Formula & System & Method & Remark & Defect level (-1/-3) above E_V of a-HfO2 [eV] \\
\hline
Ti_Hf defect near the interface between amorphous HfO2 and the amorphous SiO2 beneath it & 0.4 Å into the amorphous HfO2 from interface 2, at a site bonded to 7 O & HISS & one site in one model; includes a wider rearrangement of the stack; not converged with the cell's size; the same calculation in HSE06 missed its lab check & 5.35 \\